{"compound": "Cu4HfTe4", "space_group": "I-42m", "method": "r2SCAN+rVV10", "conduction-band effective mass [m_e]": 0.83}
{"compound": "Os₂As₃P", "space_group": "Pm, #6", "method": "HSE06", "theoretical smallest direct band-gap energy E_g,dir [eV]": 1.63, "theoretical E_gap with SO coupling [eV]": 1.10, "theoretical E_g^dir (with SOC) [eV]": 1.50}